DFT results

1. molybdenite (MoS2) [P6_3/mmc], neutral Mo vacancy, (0001)-oriented, in-plane biaxial strain of +1%, supercell size 24 atoms: vdW-DF2 (remark: doubtful: the moment doesn't fit the electron count, so bands are partly filled on this k-mesh) total spin moment ms of the cell 1.863 μ_B, highest spin magnetic moment among all atomic sites 0.268 μ_B
2. Ge2SiN4 [I-42d], O substituting for N, 1 in 16: PBE total spin moment ms of the cell 0.925 μ_B, highest spin magnetic moment among all atomic sites 0.294 μ_B
3. Al6P4AsSb [Cm], neutral P vacancy (site 4 of 4), 36 atoms/cell: PBEsol (remark: doubtful) total spin moment ms of the cell 0.332 μ_B, highest spin magnetic moment among all atomic sites 0.025 μ_B
4. luzonite-type In3GaAs4 [P-43m], neutral In vacancy, 32 atoms/cell: LDA (remark: doubtful) total spin moment ms of the cell 0.111 μ_B, highest spin magnetic moment among all atomic sites 0.006 μ_B